Computed values

LAK run on fct CoPt (remark: doubtful: it includes the strain energy of another functional's geometry) finished: E_form = -0.22 eV/atom
PET-OMAD-S (machine-learned potential) run on Cl1 N1 Pt2 in P4̄m2, #115 finished: E_form = 0.31 eV/atom